First-principles data

| Compound | Space group | Case | Theory | Remark | Result |
|---|---|---|---|---|---|
| Ir(111) (clean surface) | - | In atom (bonded to 3 Cl, and to Ir of the surface) of intact adsorbed InCl3, coverage 0.98 per nm² | r2SCAN on r2SCAN+rVV10 geometries | at best metastable, as a reacted form is lower | net Bader charge of the indium atom in the ground state 1.28 e; atoms-in-molecules (AIM) charge on In with the core vacancy present and its charge counted 1.45 e; screening electrons gained by the adsorbate with the core hole (Bader count, which overstates charge transfer) 0.83 |
| PtAl<sub>2</sub> | #225 | vacancy-assisted In migration, on Al's site, paired with a vacancy of Al | r2SCAN | - | net Bader charge of the In atom in the transition state 0.63 e; μ(In) at the transition state 0 μ_B; saddle-point relaxation volume 3.4 Å3; shortest In–Pt separation in the transition-state geometry 2.65 Å; shortest In–Al separation in the transition-state geometry 2.98 Å |
| hydroxylated α-cristobalite SiO<sub>2</sub>(101) (single silanols, 4.9 OH/nm²) | - | In atom (bonded to 2 C and O, and to O of the surface) of intact adsorbed InMe2(OiPr), coverage 0.61 per nm² | r2SCAN on r2SCAN+rVV10 geometries | at best metastable, as a reacted form is lower | net Bader charge of the indium atom in the ground state 1.39 e; atoms-in-molecules (AIM) charge on In with the core vacancy present and its charge counted 1.79 e; screening electrons gained by the adsorbate with the core hole (Bader count, which overstates charge transfer) 0.11 |